Simulation summary

compound, space group, system, method, remark, result, expt.
Al2GaIn3N6, "Cm, no. 8", "neutral indium-site vacancy (site 1 of 3), 36-atom cell", GGA-PBE, -, mean outward relaxation of the nearest neighbours around the defect 0.109 Å; maximum host-atom displacement Δr_max 0.214 Å, -
P-AuBr, -, "substitutional zinc impurity at the gold site, under -1.6% of biaxial strain in the (001) plane, 1 in 16", MS2, -, total spin magnetic moment of the cell 0.998 μB; maximum spin magnetic moment on a single atom 0.204 μB, -
wurtzite CdS, "P63mc, no. 186", "neutral lithium interstitial, 36-atom cell", GGA-PBEsol, -, calculated largest energy gap near the Fermi level 0.963 eV; calculated gap between the highest occupied and lowest unoccupied levels 0.000 eV, "undoped CdS (wurtzite, P63mc): band gap = 2.42 eV (at Γ)"
BiGeSbTe4, "R3m, no. 160", "isolated sheet, 1 layer", r2SCAN+rVV10, doubtful, E_vac − E_VBM 4.83 eV, -
α-CaF2(111) slab, -, 9.4 Å film, GGA-PBE, -, E_vac − E_VBM 7.99 eV, "CaF2 (Fm-3m): ionisation energy = 11.96 eV (printed as work function, counted from valence band top)"
HfTi3NbN5, Imm2, -, revTPSS, -, electronic density of states near the Fermi level (within about 0.4 eV) 0.427 states/eV per atom, -
fcc Cu, -, -, GGA-PBEsol, -, lattice constant a 3.578 Å; density 9.213 g cm⁻³; average nearest-neighbour interatomic distance 2.530 Å; min. internuclear distance 2.530 Å, "a = 3.61 Å (cubic), density = 8.9 g/cm³ (fcc)"
ilmenite-type GeMgO3(11-20) slab, "R-3, no. 148", 9.8 Å film, GGA-PBE, -, electron affinity (EA) 4.12 eV, -